First-principles data

Within HSE06 on r2SCAN geometries, an O atom (bonded to 2 Ga and 1 Zn; 3.86 Å from the defect) at interstitial H (charge -1; as a hydroxyl; nearest metals Zn at 2.2 Å, Ga at 2.2 Å, Ga at 2.6 Å, Zn at 2.8 Å and In at 3.1 Å) in amorphous InGaZnO4 (remark: such values missed their lab check; a learned potential made the glass; metals trap two of the electrons, and in HSE06 such forms are almost never as stable as charge +1; includes a lasting rearrangement of the glass) is found to have a C_Q (e²qQ/h) of ¹⁷O of 4.95 MHz.